Simulation summary

Q: What does MACE-MPA-0 (machine-learned potential) give for Pd2Ni5 (space group R-3m, No. 166)?
A: The Hill shear modulus is 82.80 GPa, the E_Hill is 217.7 GPa, the elastic modulus C11 is 324.7 GPa, the elastic modulus C12 is 144.0 GPa, the elastic modulus C13 is 119.6 GPa and the elastic modulus C33 is 341.9 GPa.